In-Zn-O in the amorphous phase (In:Zn at. ratio 1:2), O atom (bonded to 2 In and 2 Zn at 1.94 to 2.44 Å), melt-quench model no. 6, without defects | r2SCAN (remark: such values missed their lab check; a learned potential made the glass) | C_Q(¹⁷O) 2.80 MHz | η (EFG) 0.39
w-AlN, complex formed by Ca at the Al position and S at the N position, charge +1, spin 1/2, about Cs symmetry, nucleus: Ca with 4 N at 2.16 to 2.47 Å and 1 S at 2.47 Å, part of the defect, 2.18 Å from the atom with the most spin | HSE06 (remark: the isotropic part lacks core polarization) | ⁴³Ca Fermi contact coupling -12.7 MHz | anisotropic ⁴³Ca hyperfine constant b (A∥ = a + 2b) -9.56 MHz
InAs:Sn (F-43m, [Sn] = 1.1×10²¹ cm⁻³, 6.25% of the As sublattice), periodically repeated neutral dopants, r2SCAN+rVV10 lattice constants of the pristine host, site symmetry -43m | r2SCAN (remark: not checked against measurements) | interatomic distance from Sn averaged over its first nearest neighbors (1NN) 2.729 Å | shift of Sn away from its nominal lattice site 0.00 Å | mean nearest-neighbour distance at the substitution site in the pristine host 2.634 Å
Mg_Ga near the a-Al₂O₃/a-InGaZnO₄ interface, at a depth of 0.2 Å in amorphous InGaZnO₄ from interface 2, 5-fold coordinated by O | HSE06 (remark: one site in one model; a metastable level; this method missed its lab check) | E(0/-1) − E_V, with E_V of amorphous InGaZnO₄ 1.61 eV | (0/-1) charge transition level below the CBM of amorphous InGaZnO₄ 1.02 eV | E(0/-1) − E_V, with E_V of amorphous Al₂O₃ 1.48 eV | (0/-1) charge transition level below the CBM of amorphous Al₂O₃ 3.96 eV
amorphous Al₂O₃ on (2̄01) β-Ga₂O₃, O atom (bonded to 4 Ga at 1.90 to 2.19 Å; 4.8 Å from the defect's centre; 3.5 Å into the β-Ga2O3 from the interface) at an O vacancy (charge +2; 3.1 Å into the β-Ga2O3 from the interface) in a stack | r2SCAN ΔSCF on HSE06 geometries (remark: atoms' shifts narrowly missed their lab check; one small model of the interface; the glass has partly ordered) | E_B shift of O 1s referenced to the mean line in β-Ga₂O₃ without the defect 0.60 eV
an extra In atom in amorphous Ti47N33O20, relaxed from the largest voids, mean over sites | r2SCAN (remark: a learned potential made the glass) | net Bader charge on In in the relaxed resting position 0.14 e | Bader atomic volume of In in the relaxed resting position 20.9 Å³ | magnetic moment on In at its relaxed site 0 μ_B | nearest-neighbor distance of In in the relaxed structure 2.33 Å
bare Si(111), with adatoms and rest atoms (2×2), C atom (in C2H5S; bonded to 3 H and C) of reacted EtSH (split into C2H5S (on Si) and H (on Si)), coverage 0.65 per nm² | r2SCAN ΔSCF on r2SCAN+rVV10 geometries (remark: not checked against measurements; the real surface's full reconstruction is left out; other products may be lower) | ΔE_B(C 1s) relative to C bonded to 3 H and C in C2H5SH(g) -1.44 eV | initial-state part of the C 1s shift (relative to C bonded to 3 H and C in gaseous EtSH) 0.15 eV | final-state (screening) part of the C 1s shift (relative to C bonded to 3 H and C in gaseous EtSH) -1.59 eV
hexagonal MoTe₂ (2H, P63/mmc) with 6.25% F occupancy of the Te site (1.6×10²¹ F atoms/cm³), bulk van der Waals crystal, ordered neutral dopants, lattice fixed at undoped-host r2SCAN+rVV10 values, 3m site, without spin-orbit coupling | LAK on r2SCAN+rVV10 geometries (remark: not checked against measurements; another form is close in energy, and other methods may prefer it) | dopant-induced VB edge shift (host-core reference) -0.104 eV | unfolded spectral weight of the valence band maximum 83 % | F share of the VB edge 0.4 % | minority-spin VBM minus majority-spin VBM 0.074 eV | CBM shift upon doping, with host-core alignment 0.213 eV | spectral weight P_Km(k) of the conduction band edge state 51 %
reconstructed α-cristobalite SiO₂(101) bearing NH₂, after substitution of 4.9 NH₂/nm² by F, removal of one surface atom as SiF4(g), 1.63 nm² surface cell | HSE06//r2SCAN+rVV10 (remark: not checked against measurements; a rebuilt layer, which a real surface needn't reach; an upper bound; the surface is metastable, as it has a lower form) | removal energy at the easiest site found, with any ligands taken from the surface 7.21 eV
O-deficient site (V_O) with added N close to the a-HfO₂/a-In₃GaZn₂O₈ interface, 0.5 Å from interface 2 on the amorphous In₃GaZn₂O₈ side | r2SCAN (remark: one site in one model; a metastable level in HSE06; the glass itself may hold the carrier; includes a wider rearrangement of the stack; the same calculation in HSE06 missed its lab check) | E(+4/+3) − E_V, with E_V of amorphous In₃GaZn₂O₈ 0.99 eV
MgO(100) with 2 F substituted for each O at 11.4 per nm², from the bare surface, recoil ejection of MgF from the surface, 13.8 eV outward recoil normal to the surface applied to all of MgF including shared ligands, one trajectory, 4 Mg-F and 1 F-Mg bonds to the surface, Mg 0.45 Å below the highest atom, A = 1.41 nm², T = 0 K | r2SCAN molecular dynamics | maximum pull-back force F_max(MgF) 3.89 eV/Å | Δz of MgF at F_max 1.59 Å | polar angle of the MgF flight direction upon escape from the surface 31 ° | lateral kinetic energy of MgF as it clears the surface 0.48 eV | ro-vibrational KE of MgF upon detachment from the surface 1.19 eV | E_k(slab) when the MgF gets clear of the surface 1.00 eV
amorphous In-Ga-Zn oxide (In:Ga:Zn = 3:2:1), Zn atom (neighbours O at 1.94, 1.94, 1.99 and 2.12 Å; nearest metal Ga at 3.03 Å), defect-free, quenched sample 3 | r2SCAN (remark: not checked against measurements; a learned potential made the glass) | initial-state ΔBE(Zn 1s) vs. the Zn mean in the defect-free film 0.18 eV
layered hexagonal (held flat) AlN with Mg on 8.33% of the cation sites and Si on 8.33% of the cation sites, clamped to the wurtzite phase's (0001) plane at -1% biaxial strain, one quasi-random Al40Mg4Si4N48 cell | r2SCAN (remark: not checked against measurements) | relative energy with respect to the wurtzite film 503.0 meV per formula unit
elementary step SiHCl₃* → SiHCl₂* + Cl* on TaSi₂(101̄2) (Si termination) with N(CH₃)₂ pre-adsorbed at 3.9 per nm², surface cell area 1.53 nm² | r2SCAN+rVV10//rev-vdW-DF2 (remark: not checked against measurements; the layer rearranges into a higher form than its reference, and a lower one may exist) | reaction energy with each species adsorbed separately -0.23 eV
Al(CH₃)₃* → Al(CH₃)₂* + CH₃* on the (110) face of NiAl, Al/Ni-terminated, with 3.2 PF₃ nm⁻² preadsorbed, surface cell area 0.94 nm² | harmonic transition-state theory on rev-vdW-DF2 (remark: this method missed its lab check on clean surfaces' barriers; it may split as it lands) | lg(k_fwd/s⁻¹) at 200 °C 11.8 | lg(k_fwd/s⁻¹) at 300 °C 11.9 | lg(k_fwd/s⁻¹) at 400 °C 12.0
hexagonal La₂O₃ [P3̄m1], complex formed by N at the O position and Zr at the La position, charge +3, spin 1/2, on the O site with 4 La at a mean 2.39 Å, about C1 symmetry, nucleus: La with 7 O at 2.31 to 2.94 Å and 1 N at 2.70 Å, 2.7 Å from the atom with the most spin | HSE06 (remark: the isotropic part lacks core polarization) | lanthanum-139 principal hyperfine constant closest to zero 16.9 MHz | middle eigenvalue of the ¹³⁹La hyperfine interaction tensor (ordered by absolute value) 17.8 MHz | largest-magnitude principal value of the HFC tensor A(¹³⁹La) 59.3 MHz